the reaction Mo(C2H5)Cp2Cl* → MoCp2Cl* + C2H5* on Mo(110)
functional: harmonic transition-state theory on optB88-vdW//rev-vdW-DF2
remark: the same calculation in rev-vdW-DF2 missed its lab check on barriers; a lower path, on which other bonds change too, may exist
log10 of the forward rate constant in s⁻¹ (200 °C): 4.9
log10 of the forward rate constant in s⁻¹ (300 °C): 6.3
log10 of the forward rate constant in s⁻¹ (400 °C): 7.3
log10 of the backward rate constant in s⁻¹ (300 °C, per site at unit coverages): 1.9